First-principles data

Crystal & Space group & Method & Formation energy from the elements [eV/atom] \\
\hline
calcium palladium platinum silicide Ca2Pd3PtSi4 & P-4m2, no. 115 & r2SCAN & -0.82 \\